Simulation summary

We ran r2SCAN+U on lithium chromium pyrophosphate (C2) (remark: without LO-TO splitting) and found that its top zone-centre optical mode is 1148 cm^-1. When La6WO12 (R-3) is calculated with strained cells' levels (r2SCAN, without spin-orbit coupling), the deformation potential Ξ of the conduction band is 1.7 eV.